Simulation summary

formula, symmetry, case, theory, remark, result
Ga2PSb, "R3m, No. 160", -, PBE, -, DOS within ~0.2 eV of E_F 0.046 states/eV per atom
CuO, P42/mmc, "(101) surface, 7.6 Å film", vdW-DF-cx, -, DOS within ~0.2 eV of E_F 0.696 states/eV per atom
Fe2GeSi, "P2_1, No. 4", -, PBEsol, -, DOS within ~0.2 eV of E_F 0.899 states/eV per atom; spin polarization near the Fermi level -47.15 %; largest local magnetic moment (spin contribution) 1.019 Bohr magnetons
Co2Ag2Al3 intermetallic, "Cm, No. 8", "(010) face, 4.3 Å slab", SCAN, -, DOS within ~0.2 eV of E_F 1.312 states/eV per atom
MgCuAs (magnesium copper arsenide), "P4/nmm, No. 129", "(001) face, 6.3 Å slab", LDA, doubtful, DOS within ~0.2 eV of E_F 0.070 states/eV per atom
Zr4CN3, "C2/m, No. 12", "(010) face, 8.0 Å slab", r2SCAN, -, DOS within ~0.2 eV of E_F 0.538 states/eV per atom
CsCl-type LiAg, Pm-3m, "(110) surface, 9.0 Å film", revPBE, -, DOS within ~0.2 eV of E_F 0.322 states/eV per atom
Ti2PdZn intermetallic, "P4mm, No. 99", "(110) face, 4.5 Å slab", PBE, -, DOS within ~0.2 eV of E_F 1.009 states/eV per atom
anti-rutile dititanium nitride, -, "(100) face, 9.9 Å slab", LDA, -, DOS within ~0.2 eV of E_F 1.079 states/eV per atom
Cd, -, "(001) film, about 11 Å thick, with Ag for the outermost Cd", optB86b-vdW, -, DOS within ~0.2 eV of E_F 0.272 states/eV per atom
Sr2CuO4 (strontium copper oxide), -, "slab model of the (001) surface, ca. 12 Å thick, in the ordered crystal's own setting, outermost Sr sites occupied by Ba", PBEsol, doubtful, DOS within ~0.2 eV of E_F 0.631 states/eV per atom
C40 vanadium disilicide, "P6_422, No. 181", "(0001) face, 10.6 Å slab", PBEsol, -, DOS within ~0.2 eV of E_F 0.619 states/eV per atom; spin polarization near the Fermi level -5.82 %; largest local magnetic moment (spin contribution) 1.243 Bohr magnetons
PtPdSi (platinum palladium silicide), "I-4m2, No. 119", "(100) face, 8.1 Å slab", PBE, -, DOS within ~0.2 eV of E_F 0.443 states/eV per atom
Al3N2As, P3m1, -, vdW-DF-cx, -, DOS within ~0.2 eV of E_F 0.190 states/eV per atom
RhTe2, Pa-3, "(001) surface, 12.9 Å film", PBEsol, -, DOS within ~0.2 eV of E_F 0.487 states/eV per atom
bcc columbium, -, -, r2SCAN, -, DOS within ~0.2 eV of E_F 1.411 states/eV per atom; mean carrier speed at the Fermi energy 6.022 10⁵ m/s
W2Mo intermetallic, -, "slab model of the (001) surface, film thickness ~14 Å", LDA, -, DOS within ~0.2 eV of E_F 0.788 states/eV per atom
TaWMo intermetallic, "P3m1, No. 156", -, PBE, -, DOS within ~0.2 eV of E_F 0.477 states/eV per atom; mean carrier speed at the Fermi energy 7.135 10⁵ m/s
HfPtS2Te2, Pm, "sheet, 2 layers", RPBE, -, DOS within ~0.2 eV of E_F 0.234 states/eV per atom
Sn, Fm-3m, -, r2SCAN, -, DOS within ~0.2 eV of E_F 0.506 states/eV per atom; mean carrier speed at the Fermi energy 15.75 10⁵ m/s
manganese selenophosphate, "C2/m, No. 12", "nanosheet, 2 layers thick", LDA, not the ground state, DOS within ~0.2 eV of E_F 0.257 states/eV per atom; spin polarization near the Fermi level 24.46 %; largest local magnetic moment (spin contribution) 4.451 Bohr magnetons
Mn, Fm-3m, "(111) surface, 14.0 Å film", PBE, doubtful, DOS within ~0.2 eV of E_F 1.232 states/eV per atom
Mn2Fe2Co, C2/m, -, r2SCAN, -, DOS within ~0.2 eV of E_F 0.855 states/eV per atom; spin polarization near the Fermi level 49.13 %; largest local magnetic moment (spin contribution) 2.540 Bohr magnetons
NiAl4 intermetallic, "I4/m, No. 87", "(001) face, 5.8 Å slab", PBE, doubtful, DOS within ~0.2 eV of E_F 0.486 states/eV per atom
orthorhombic platinum monosilicide, -, -, rev-vdW-DF2, -, DOS within ~0.2 eV of E_F 0.231 states/eV per atom
α′-Ag3In, Pm-3m, "(111) surface, 9.8 Å film", BLYP, -, DOS within ~0.2 eV of E_F 0.419 states/eV per atom
Ta2Co, I4/mcm, -, LDA, -, DOS within ~0.2 eV of E_F 0.834 states/eV per atom
platinum ditelluride, "P-3m1, No. 164", -, AM05, -, DOS within ~0.2 eV of E_F 0.435 states/eV per atom
lautite (CuAsS), Pnma, "(010) surface, 7.5 Å film", LDA, -, DOS within ~0.2 eV of E_F 0.310 states/eV per atom
TiSnSe4 (titanium tin selenide), "C2/m, No. 12", "nanosheet, 2 layers thick", PBEsol, -, DOS within ~0.2 eV of E_F 0.232 states/eV per atom
ZrPt, Cmcm, "(001) surface, 10.7 Å film", PBEsol, -, DOS within ~0.2 eV of E_F 0.778 states/eV per atom
CoNi2Si6 (cobalt nickel silicide), "P-3m1, No. 164", "(10-10) face, 9.9 Å slab", revPBE, doubtful, DOS within ~0.2 eV of E_F 0.333 states/eV per atom